DFT results

Within r2SCAN+rVV10, La2YScO (P4/mmm) is found to have a zz component of the La electric-field-gradient tensor in its principal axis system of -13.2 ×10²¹ V/m², a η_Q(La) of 0.19, a modulus of the lanthanum nuclear quadrupole coupling e²Qq/h of 65.9 MHz, a highest-frequency La NQR line of 14.1 MHz, a zz component of the Y electric-field-gradient tensor in its principal axis system of -13.2 ×10²¹ V/m² and a η_Q(Y) of 0.00.
Within HSE06, K2ZrF6 (C2/c) is found to have a theoretical direct band gap of 8.03 eV and a theoretical band gap with SOC of 8.00 eV.
SrCuVSe3 (P2_1/m) was studied in r2SCAN, where its modulus of the copper nuclear quadrupole coupling e²Qq/h equals 9.56 MHz, its highest-frequency Cu NQR line equals 5.50 MHz, its zz component of the V electric-field-gradient tensor in its principal axis system equals -3.05 ×10²¹ V/m², its η_Q(V) equals 0.53, its modulus of the vanadium nuclear quadrupole coupling e²Qq/h equals 3.83 MHz and its highest-frequency V NQR line equals 0.797 MHz.
Within r2SCAN+rVV10 shifted to the HSE06 gap, FrTaBr6 (C2/c) is found to have an absorption threshold for vertical transitions at α = 1 μm⁻¹ of 3.08 eV, a theoretical offset of the absorption onset above the band gap of 0.11 eV, an absorption threshold for vertical transitions at α = 10 μm⁻¹ of 3.15 eV, an α_direct at λ = 589 nm of 0.00 per μm and an ideal PCE at 0.5 μm absorber thickness (direct transitions only) of 3.6 %.
Li4MgRh3O8 (R-3m) was studied in r2SCAN, where its PDOS(E_F) of rhodium 4d orbitals per eV per atom of Rh equals 0.23 and its PDOS(E_F) of oxygen 2p orbitals per eV per atom of O equals 0.051.
Within r2SCAN, SrAu2Zn2In (P-3m1) is found to have a theoretical band gap with SOC of 0.00 eV.
EuInF6 (Fm-3m) was studied in r2SCAN, where its number of electrons in occupied 5d states per Eu atom equals 0.9, its barycentre of the filled part of the Eu 5d band referenced to the valence band edge E_v equals -2.96 eV, its number of electrons in occupied 4f states per Eu atom equals 6.1, its barycentre of the filled part of the Eu 4f band referenced to the valence band edge E_v equals -0.63 eV, its number of electrons in occupied 5s states per In atom equals 0.4 and its barycentre of the filled part of the In 5s band referenced to the valence band edge E_v equals -5.39 eV.
LiFeInF6 (P42nm) was studied in r2SCAN+U, where its electron band mass equals 0.60 m0.
Within r2SCAN, Sc8NiGa2 (C2/m) is found to have a formation energy of -0.3 eV/atom.
Na6Hf2O7 (P-1) was studied in r2SCAN, where its m*_h (5° off [1−1−1]) equals 3.6 m0, its m*_h (13° off [01−1]) equals 12 m0 and its hole eff. mass (21° from a) equals 20 m0.
Li4Ca3Sn2N6 (C2/m) was studied in r2SCAN, where its zz component of the Li electric-field-gradient tensor in its principal axis system equals 0.29 ×10²¹ V/m², its η_Q(Li) equals 0.26, its modulus of the lithium nuclear quadrupole coupling e²Qq/h equals 0.281 MHz, its highest-frequency Li NQR line equals 0.142 MHz, its zz component of the Sn electric-field-gradient tensor in its principal axis system equals 18.4 ×10²¹ V/m² and its η_Q(Sn) equals 0.78.
Within r2SCAN, SrSiF (R-3m) is found to have a zz component of the F electric-field-gradient tensor in its principal axis system of -0.34 ×10²¹ V/m² and a η_Q(F) of 0.00.
C24H20CdN10O6 (P-1) was studied in r2SCAN+rVV10, where its density-of-states mass of conduction electrons equals 5.6 m0, its effective DOS N_c (T = 300 K) equals 3.3e+20 per cm³, its energy separation between the two lowest conduction bands equals 0.11 eV, its hole mass equals 2.3 m0, its hole DOS effective mass equals 2.7 m0 and its 300 K effective density of valence-band states N_V equals 1.1e+20 per cm³.
Ti4SnC2 (R-3m) was studied in r2SCAN, where its magnetic moment equals 0.0 Bohr magnetons per atom.
Within r2SCAN, Ti3VRh2 (Cmmm) is found to have a C11 of 281 GPa, a C12 of 151 GPa, a C13 of 130 GPa, a C22 of 286 GPa, a C23 of 127 GPa and a C33 of 250 GPa.
Within r2SCAN+rVV10, C12H28N2O4Pd (P-1) is found to have an average Bader charge of N of -1.07 e, an average Bader charge of H of 0.06 e, an average Bader charge of Pd of 0.82 e, an average Bader charge of C of 0.38 e and an average Bader charge of O of -1.23 e.
Co3Cu (R-3m) was studied in r2SCAN, where its number of electrons in occupied 3d states per Co atom equals 7.8, its occupied Co 3d band centre relative to E_F equals -2.81 eV, its number of electrons in occupied 3d states per Cu atom equals 9.8 and its occupied Cu 3d band centre relative to E_F equals -3.17 eV.
Rb2HgAuI6 (C2/m) was studied in r2SCAN+rVV10, where its electron effective mass along b equals 0.34 m0, its electron effective mass along a direction 14° from [001] equals 5.8 m0 and its electron effective mass at 14° from the normal to the bc plane equals 17 m0.
Within r2SCAN, Pt3Ge2 (Cmcm) is found to have a L* of 78, an a* of 2, a CIE 1976 b* coordinate of 4 and a chroma C* of 4.
Within r2SCAN+rVV10, CaLa2Se3 (Immm) is found to have a spectral position of the reflectivity minimum of 440 nm and a reflectance at the dip minimum of 9 %.
Within HSE06, PrNdPm2N4 (P2/m) (remark: 4f levels left out) is found to have a theoretical direct band gap of 0.58 eV.
Within r2SCAN+rVV10, IrBr2Cl (C2/m) is found to have a formation energy of -0.5 eV/atom.
Within r2SCAN, Zr5Pt (Cm) is found to have an imaginary part of the interband dielectric function at 3 eV of 16 and an imaginary part of the interband dielectric function at 5 eV of 8.8.
Within r2SCAN, LuFe4B (P6/mmm) is found to have a theoretical E_g of 0.0 eV.